AlSi2AsTe6 [#146] by DFT (r2SCAN) => net spin moment 0.00 μ_B/atom
Zr5CTe3 [#62] by DFT (r2SCAN) => net spin moment 0.00 μ_B/atom
Ta37As5Se12 [#99] by r2SCAN+rVV10 => net spin moment 0.00 μ_B/atom
boron selenide [#155] by DFT (r2SCAN) => net spin moment 0.00 μ_B/atom